DFT results

monoclinic HfO2(010) between TiN(001) electrodes with 7.5 more O per nm², O atom (bonded to 4 Ti at 2.00 to 2.31 Å; 0.3 Å from the defect's centre; 0.3 Å into the electrode from the electrode's outer plane) at an N vacancy (in the electrode's outer plane) in a stack
functional: PBEsol ΔSCF on r2SCAN geometries
remark: atoms' shifts narrowly missed their lab check; one small model of the interface; includes a wider rearrangement of the stack; atoms move off their sites
O 1s core-level shift relative to the same atom in the defect-free structure: 0.00 eV
initial-state O 1s binding energy shift relative to the same atom in the defect-free structure: 0.45 eV
final-state contribution to the O 1s core-level shift relative to the same atom without the defect: -0.45 eV

amorphous In-Ga-Zn oxide (In:Ga:Zn = 1:4:1), O atom (of those within 4 Å) whose 1s level changes most at an O vacancy holding one H (charge -1; with two electrons trapped on metals)
functional: LAK ΔSCF on r2SCAN geometries
remark: not checked against measurements; a learned potential made the glass; some sites may ionize in a larger cell; some sites include a lasting rearrangement of the glass; most sites are probably less stable than at charge +1
1-sigma scatter of the oxygen 1s core-electron binding energy shift (ΔCEBE) across 6 sites: 0.36 eV

hydroxylated monoclinic HfO2(-111), with 2.3 terminal OH and 2.3 bridging OH per nm², surface Hf atom (bonded to 6 O, and to Cl of the adsorbate; 1.6 Å below the adsorbate-free surface's top heavy atom; one of 2 alike) beside intact adsorbed AlCl3, coverage 0.76 per nm²
functional: HSE06 ΔSCF on r2SCAN+rVV10 geometries
remark: its lab check passed, but had no case like this; its calibration, in a metal, may not carry over; less sure for a transition metal in a compound
Hf 4f7/2 core ionization energy (relative to the vacuum level of the surface with no adsorbate, calibrated using one experimental peak): 21.54 eV

β-Si3N4(0001) with 6.0 NH2 and 6.0 NH per nm², band of the Si-N stretch of NH2 bonded to Si (mixed with the bend of CH bonded to two C and Hf; motion of the slab's own bonds; one mode per cell) at the reacting site after the step N-H* + Hf(MeCp)2Me(OMe) → N-Hf(MeCp)2(OMe)* + CH4, 1.5 nm² cell
functional: r2SCAN+rVV10
remark: not checked against measurements; the product may have lower forms
per-cell infrared absorption intensity for light polarized normal to the surface: 0.1 km/mol

gaseous MgBr2, name: magnesium dibromide
functional: B2GP-PLYP-D3(BJ)//ωB97X-D3(BJ)
vertical ionization energy: 10.57 eV

non-crystalline In-Zn oxide of metal composition In:Zn = 1:5, In atom (bonded to 5 O; 3.78 Å from the defect) at an O vacancy (charge 0; the missing O was bonded to 4 Zn; nearest metals Zn at 1.7 Å, Zn at 1.9 Å, Zn at 2.1 Å, Zn at 2.8 Å and Zn at 2.9 Å)
functional: r2SCAN
remark: such values missed their lab check, which had only other elements; a learned potential made the glass; it may ionize in a larger cell
¹¹⁵In quadrupolar coupling constant C_Q: -142 MHz
EFG tensor asymmetry: 0.15

clean Si(111)-2×2 with adatoms, band of the symmetric Sn-H stretch of SnH3 bonded to Si (one mode per cell) at the reacting site after the step SnH4(g) → SnH3* + H* (at an adatom and the nearest rest atom (bare Si and bare Si)), 1.5 nm² cell
functional: PBEsol
remark: not checked against measurements; the product may have lower forms; rough, from few k-points
in-plane infrared intensity Ix + Iy per cell: 0.3 km/mol

ZnSe (F4̄3m), (111) ISF, under 3% compressive strain along the plane's normal, counting the work against that constant stress
functional: LDA on r2SCAN geometries
change in electron potential energy across the fault in the direction of the cation face: 0.004 eV

lone indium atom on a free-standing one-layer GaS membrane with one missing S atom in the top face, where it lands from above
functional: r2SCAN+rVV10
Bader charge on the In atom: 0.46 e
atomic moment of indium by Hirshfeld analysis: 0.17 Bohr magnetons
N↑ − N↓: 1 Bohr magnetons
closest In–Ga distance: 3.02 Å

second activated complex formed as H₃PO₄ breaks the Si–N bond of Si(OH)F₂–NHSiH₃ (a cluster mimicking silicon nitride) in aqueous medium, 3 further explicit waters, etchant at 1 mol/L, associative path; at this point: H transfer
functional: ωB97M-V/SMD//B3LYP-D4
Wiberg bond order between the central Si and the leaving N: 0.65
IAO charge on the central Si atom: 1.93 e
leaving N atom charge (IAO): -1.11 e

gas-phase dissociation SnCl2(OMe2)⁻ (in loosely held pieces) → SnCl2⁻ + Me2O
functional: ωB97M-V//ωB97X-D3(BJ)
remark: not checked against measurements
fragmentation energy at 0 K: 0.26 eV

CuAl₂ (I4/mcm), disorder due to antisite defects, long-range order parameter 0.89, where 1 is ordered and 0 random
functional: PBEsol
N(EF): 0.33 states/(eV atom)
excess energy per atom over the defect-free crystal: 0.032 eV atom⁻¹